DFT results

Calculations on Dy3Pt4Ga4 (Immm) with DFT (r2SCAN) yield an average volume per atom of 18.6 Å3/atom.
With r2SCAN+rVV10, we obtain for Pb2AcF7 (R3m) a net spin moment of 0.00 μB per atom.